First-principles data

Task: estimate the DFT (PBEsol) result for MnZnSi (I4/mmm).
Answer: average DOS within approximately ±0.2 eV of the Fermi level 0.641 states/eV per atom, spin polarisation near the Fermi level -26.73 % and largest atomic spin magnetic moment 0.372 Bohr magnetons

Q: What does DFT (PBEsol) give for LaIrGaN (P4/nmm)?
A: The average DOS within approximately ±0.2 eV of the Fermi level is 0.376 states/eV per atom.

Task: estimate the vdW-DF3-opt1 result for MoP2 (Cmc21) (-1% biaxial strain in the (100) plane).
Answer: average DOS within approximately ±0.2 eV of the Fermi level 0.176 states/eV per atom, strain energy per atom 3.800 meV per atom and mean in-plane normal stress in the tension-positive convention -4.174 GPa

Task: estimate the r2SCAN meta-GGA result for ScNb4Cu (P4/mmm) (fixed ScZr4Cu cell).
Answer: average DOS within approximately ±0.2 eV of the Fermi level 1.548 states/eV per atom, direction-averaged Drude plasma frequency 3.813 eV, intraband plasma energy for polarisation parallel to the basal plane 4.116 eV, ħω_p,c 3.122 eV, mean ρ0 × λ over crystal directions 10.33 10⁻¹⁶ Ω m² and ρλ figure of merit for basal-plane transport 8.579 10⁻¹⁶ Ω m²

Task: estimate the HSE03 result for SrCuGa (P63/mmc).
Answer: average DOS within approximately ±0.2 eV of the Fermi level 0.734 states/eV per atom

Task: estimate the LAK result for Ti2CSb (R-3m).
Answer: average DOS within approximately ±0.2 eV of the Fermi level 0.829 states/eV per atom and ⟨vF⟩ 3.981 10⁵ m/s

Q: What does HSE06 hybrid DFT give for NbNi4 (I4/m)?
A: The average DOS within approximately ±0.2 eV of the Fermi level is 0.594 states/eV per atom, the polycrystalline shear modulus in the Voigt-Reuss-Hill approximation is 75.89 GPa, the isotropic Young's modulus in the Voigt–Reuss–Hill (VRH) scheme is 204.4 GPa, the C11 is 303.9 GPa, the C12 is 167.2 GPa and the C13 is 192.4 GPa.

Q: What does DFT-LDA give for IrPdNi2Ge2 (P4mm)?
A: The average DOS within approximately ±0.2 eV of the Fermi level is 0.401 states/eV per atom.

Task: estimate the r2SCAN meta-GGA result for TaMn4Ru (F-43m) ((111) in-plane biaxial strain of +2%).
Answer: average DOS within approximately ±0.2 eV of the Fermi level 0.912 states/eV per atom, strain energy per atom 15.07 meV per atom and mean in-plane normal stress in the tension-positive convention 9.687 GPa

Task: estimate the vdW-DF2 result for Ta7Mo (Cmmm) (-2.4% biaxial strain in (010), no Poisson relaxation).
Answer: average DOS within approximately ±0.2 eV of the Fermi level 1.114 states/eV per atom

Q: What does r2SCAN meta-GGA give for CaIn3Al (I4mm) (pressurized to 2 GPa)?
A: The average DOS within approximately ±0.2 eV of the Fermi level is 0.224 states/eV per atom.

Q: What does DFT-LDA give for Zr2Pt3In2 (R-3m)?
A: The average DOS within approximately ±0.2 eV of the Fermi level is 0.592 states/eV per atom.

Q: What does optB88-vdW give for molybdenum phosphide (P-6m2) (under +2.4% shear between [11-20] and [0001])?
A: The average DOS within approximately ±0.2 eV of the Fermi level is 0.414 states/eV per atom, the ⟨vF⟩ is 5.890 10⁵ m/s, the strain energy per atom is 4.084 meV per atom and the shear component of the stress tensor is 3.702 GPa.

Task: estimate the HSE06 hybrid DFT result for VPdNi2Ge2 (P4mm) (pressurized to 15 GPa).
Answer: average DOS within approximately ±0.2 eV of the Fermi level 0.436 states/eV per atom

Q: What does TPSS give for TiVGe (P4/nmm)?
A: The average DOS within approximately ±0.2 eV of the Fermi level is 0.552 states/eV per atom.

Q: What does HSE12s give for ScGe2SbSe5 (P3m1)?
A: The average DOS within approximately ±0.2 eV of the Fermi level is 0.126 states/eV per atom.

Q: What does rev-vdW-DF2 give for Ti2W (P-3m1)?
A: The average DOS within approximately ±0.2 eV of the Fermi level is 1.419 states/eV per atom and the ⟨vF⟩ is 2.750 10⁵ m/s.

Task: estimate the HSE06+D3(BJ) result for 2H-niobium disulfide (P63/mmc) (under +2.25% shear between [1-100] and [0001]).
Answer: average DOS within approximately ±0.2 eV of the Fermi level 0.708 states/eV per atom, strain energy per atom 0.759 meV per atom and shear component of the stress tensor 0.603 GPa

Q: What does r2SCAN meta-GGA give for CGe5Si2 (P3m1)?
A: The average DOS within approximately ±0.2 eV of the Fermi level is 0.068 states/eV per atom.

Task: estimate the vdW-DF3-opt2 result for LaSi2Al2 (I4/mmm) (on the lattice of LaGa2Al2).
Answer: average DOS within approximately ±0.2 eV of the Fermi level 0.570 states/eV per atom

Q: What does TASK give for RbLiCdF6 (P312) (remark: doubtful: a missing or small moment may come from starting with too little spin, or none)?
A: The average DOS within approximately ±0.2 eV of the Fermi level is 1.142 states/eV per atom.

Q: What does DFT (PBEsol) give for Y2RhPd (Fm-3m)?
A: The average DOS within approximately ±0.2 eV of the Fermi level is 0.522 states/eV per atom, the ⟨vF⟩ is 6.483 10⁵ m/s, the direction-averaged Drude plasma frequency is 5.646 eV and the mean ρ0 × λ over crystal directions is 10.72 10⁻¹⁶ Ω m².

Q: What does r2SCAN meta-GGA give for Ge9C (R3m) (fixed Si9C cell)?
A: The average DOS within approximately ±0.2 eV of the Fermi level is 0.052 states/eV per atom.

Q: What does HSE06 hybrid DFT give for La4Ag3Zn (P4/mmm) (pressurized to 4 GPa)?
A: The average DOS within approximately ±0.2 eV of the Fermi level is 0.834 states/eV per atom.

Q: What does PBEsol+SOC give for Ti3ZnAl3Si2 (P-62m)?
A: The average DOS within approximately ±0.2 eV of the Fermi level is 0.648 states/eV per atom.

Task: estimate the DFT-LDA result for Sr3ZnAl3Si2 (P-62m) (remark: doubtful).
Answer: average DOS within approximately ±0.2 eV of the Fermi level 0.418 states/eV per atom

Task: estimate the r2SCAN meta-GGA result for Ti3Mo3PtAl (R3).
Answer: average DOS within approximately ±0.2 eV of the Fermi level 0.872 states/eV per atom

Q: What does WC give for rock salt cadmium oxide ((001) in-plane biaxial strain of +1.2%)?
A: The average DOS within approximately ±0.2 eV of the Fermi level is 0.203 states/eV per atom and the ⟨vF⟩ is 2.276 10⁵ m/s.

Task: estimate the DFT-LDA result for NbRuCu (P63/mmc) (on the lattice of NbRuIr).
Answer: average DOS within approximately ±0.2 eV of the Fermi level 0.822 states/eV per atom

Task: estimate the v2-sregTM result for Ba2RuZnO6 (Fm-3m) (+2% uniaxial strain along [111], other dimensions held) (remark: not the ground state).
Answer: average DOS within approximately ±0.2 eV of the Fermi level 0.506 states/eV per atom, spin polarisation near the Fermi level 99.79 % and largest atomic spin magnetic moment 1.291 Bohr magnetons

Q: What does MS2 give for La2AgCu3 (Pmm2)?
A: The average DOS within approximately ±0.2 eV of the Fermi level is 0.640 states/eV per atom.

Task: estimate the DFT (PBEsol) result for LaIrGe (I41md).
Answer: average DOS within approximately ±0.2 eV of the Fermi level 0.540 states/eV per atom, direction-averaged Drude plasma frequency 2.352 eV, intraband plasma energy for polarisation parallel to the basal plane 2.295 eV, ħω_p,c 2.461 eV, mean ρ0 × λ over crystal directions 30.39 10⁻¹⁶ Ω m² and ρλ figure of merit for basal-plane transport 27.80 10⁻¹⁶ Ω m²